Q: What does HSE06 give for N on O's site with added H near the interface of amorphous HfO2 on amorphous InGaZn4O7 (6.7 Å into the amorphous InGaZn4O7 from interface 1) (remark: one site in one model; the passivant doesn't stay bonded at the defect; this method missed its lab check)?
A: The A_iso(14N) of the atom with the highest spin population, q = +1 is 28.2 MHz.

Task: estimate the HSE06 result for an O vacancy with added N near the interface of amorphous Al2O3 on amorphous In3GaZn2O8 (0.4 Å into the amorphous Al2O3 from interface 2) (remark: one site in one model; this method missed its lab check).
Answer: A_iso(14N) of the atom with the highest spin population, q = +3 27.4 MHz

Task: estimate the HSE06 result for missing O atom with N added, near the boundary of amorphous HfO2 on amorphous In2O3 (5.4 Å into the amorphous HfO2 from interface 1) (remark: one site in one model; this method missed its lab check).
Answer: A_iso(14N) of the atom with the highest spin population, q = 0 19.8 MHz

Task: estimate the HSE06 result for N on O's site with added F near the interface of amorphous Al2O3 on amorphous InGaZnO4 (6.5 Å into the amorphous InGaZnO4 from interface 1) (remark: one site in one model; this method missed its lab check).
Answer: A_iso(14N) of the atom with the highest spin population, q = +1 34.2 MHz